Computed values

* the aqueous cleavage of the Si-Si bond of SiF-Si across the dimer of a nine-atom cage cut from Si(100) and capped with H (a cluster model of silicon) by F⁻, 3 further explicit waters, etchant at 1 mol/L, associative path: LC-ωPBE-D3(BJ)/SMD//B3LYP-D4 (remark: this method missed its lab check) Gibbs energy change ΔG for forming the prereaction complex from the separated reactants at 25 °C 35.1 kJ mol⁻¹, Gibbs free energy of the first intermediate (adduct) relative to the separated reactants at 25 °C 32.7 kJ mol⁻¹, relative free energy of the bond-cleaved second intermediate bearing a new group on its center (25 °C, sum of isolated reactants set to zero) 55.9 kJ mol⁻¹, Gibbs free energy change ΔG from the free reactants to the 3rd intermediate (bond broken, central atom bearing a new group) at 25 °C 52.5 kJ mol⁻¹, ΔG(isolated reactants → H-transfer TS4) at 25 °C 60.7 kJ mol⁻¹, product-complex free energy at 25 °C, referenced to the free reactants -73.2 kJ mol⁻¹
* In_Si in CoSi2(111) (Si-terminated, top-plane site): r²SCAN+rVV10 on rescaled rev-vdW-DF2 geometries (remark: the same calculation in rev-vdW-DF2 missed its lab check on pure metals; the thin clean slab is slightly more stable with its upper planes slid) formation energy of substitutional In at the Si site relative to InH3(g) − 3/2 H2(g) and Si(s) -1.65 eV, energy of the impurity at this site relative to the same kind of site 6.1 Å deep (negative means more stable here) -1.73 eV
* amorphous In-Ga-Zn-O (In:Ga:Zn = 2:1:1), In atom (with a share of the trapped electrons; neighbours O at 2.08, 2.09 and 2.17 Å; nearest metal Zn at 2.86 Å; 1.47 Å from the defect) at an O vacancy (charge 0; the missing O was bonded to 1 In, 1 Ga and 2 Zn; nearest metals In at 1.5 Å, Ga at 1.8 Å, Zn at 1.8 Å, Zn at 2.8 Å and Ga at 3.7 Å): r²SCAN (remark: such values missed their lab check, which had only other elements; a learned potential made the glass) ¹¹⁵In nuclear quadrupole coupling constant (C_Q) 285 MHz, η (EFG) 0.49
* MgSiO3 (amorphous), reaction Si-O + H2O → Si-OH + H-O of one molecule with one Si-O bond, at one 1.61 Å bond picked as typical, with the attacked Si bonded to 4 O, and the leaving O to 1 Si and 3 Mg at angles of 82°, 99° and 113° to the bond, at the transition state: r²SCAN+rVV10 (remark: a learned potential made the glass; other bonds change too; the attacked bond doesn't fully break) imaginary frequency (rest of the glass fixed) 533 cm^-1, Si(attacked)–O(leaving) distance 1.72 angstrom, r(Si_attacked–O_molecule) 2.12 angstrom, distance between the attacking molecule's oxygen and the transferring hydrogen 1.37 angstrom, r(leaving O···transferred H) 1.11 angstrom
* SiOCH model surface of methylated a-SiO2 (2.8 Si-CH3/nm², 1.4 OH/nm²), reaction O-H* + SiH4 → O-SiH3* + H2, 1.45 nm² supercell, gas pressure 10 Pa: transition-state theory on HSE06-D3(BJ)//r²SCAN+rVV10 (remark: not checked against measurements; one patch of a glass that a learned potential made; the slab may have a lower form) 250 °C desorption rate constant of the gaseous product, as log10(k/s⁻¹) 12.2
* Al2O3/GaN(0001) stack, Al atom (bonded to 3 O at 1.76 to 1.80 Å and 1 N at 1.86 Å; 0.9 Å into the amorphous Al2O3 from the interface at the N face (000-1) of GaN) in a stack: HSE (remark: one small model of the interface; the glass has partly ordered) ground-state intrinsic atomic orbital (IAO) charge on the aluminum atom 1.27 e
* gas-phase dissociative electron attachment e⁻ + Rh(MeCp)(CO)2 → Rh(CO)2⁻ + MeCp: ωB97M-V//ωB97X-D3(BJ) (remark: not checked against measurements) thermochemical onset at 0 K 1.88 eV
* gallium arsenide (GaAs) [F-43m, cubic], gallium vacancy in the arsenic core of the 30° Shockley partial, Burgers vector 1/6⟨112⟩, line along ⟨110⟩, glide plane (111), core structure: glide set, with its core atoms paired along the line, one defect per 16.0 Å of line: HSE06 on r²SCAN geometries (remark: not checked against measurements) ground-state charge of the core-segregated defect with EF at the middle of the band gap -2 e, stable q (bulk site, EF − EV = Eg/2) -2 e, ε(+3/+1) − E_VBM in the bulk 0.19 eV, ε(+1/-2) − E_VBM in the bulk 0.51 eV, ε(-2/-3) − E_VBM in the bulk 0.71 eV
* dicobalt hexacarbonyl tert-butylacetylene adsorbed on fluorinated monoclinic HfO2(-111), with 18.3 F per nm², undissociated, 0.76 molecules/nm²: HSE06-D3//r²SCAN+rVV10 (remark: not checked against measurements; the surface is metastable, as it has a lower form; a bond of the surface opens) binding energy to the surface (negative if bound) -1.04 eV
* Nb/N co-doped HfO2 (antipolar o-phase, Pbca, 12.5% Nb on cation sites, 6.25% N on anion sites), unstressed, disorder represented by a single Hf28Nb4O60N4 quasirandom cell: HSE06 on r²SCAN+rVV10 geometries (remark: not checked against measurements) ΔE relative to the polar Pca2_1 phase 0.3 meV per formula unit
* amorphous In-Ga-Zn-O (In:Ga:Zn = 3:1:2), O atom (neighbours Ga at 1.85 Å (which has 4 O), Zn at 2.04 Å (4 O), In at 2.19 Å (6 O)), sample 1, generated by quenching, no defect introduced, smeared by 1 eV, energy axis anchored to the peak position measured for ZnO: r²SCAN with half a core hole (remark: not checked against measurements; a learned potential made the glass) X-ray absorption cross-section σ at O K-edge peak 1 of 2 0.98 Mb, O K-edge absorption cross section at the 2nd of 2 peaks 1.06 Mb
* hydroxylated α-phase Al2O3(0001) with 15.3 bridging OH per nm², after adsorbing 0.7 HCl per nm², reaction HCl(g) → HCl(surface, split or whole), 1.37 nm² supercell: HSE06//r²SCAN+rVV10 (remark: not checked against measurements) cumulative average reaction energy up to this coverage, starting from zero -0.82 eV